{"compound": "WMoSSe₃", "space_group": "Pmn2₁", "system": "-0.5% biaxial strain in the (010) plane", "method": "PET-MAD-S 1.6+D3(BJ) (machine-learned potential)", "atomic volume [Å³ per atom]": 20}
{"compound": "CaF2", "space_group": "Pmc21", "method": "PBE+D3(BJ)", "remark": "doubtful: it includes the strain energy of another functional's geometry", "heat of formation [eV per atom]": -3.8, "experiment": "CaF2 (Fm-3m): formation enthalpy = -1226 kJ/mol (298.15 K)"}
{"compound": "In2AlN3", "space_group": "P3m1", "method": "DFT-PBEsol", "transverse sound velocity vt of the polycrystalline aggregate [km/s]": 3.269, "elastic Debye temperature θD [K]": 454.4}
{"compound": "SrPbZr₂O₆", "space_group": "I4̄2m", "system": "+1.5% biaxial strain in the (001) plane", "method": "DFT-PBEsol", "atomic volume [Å³ per atom]": 14}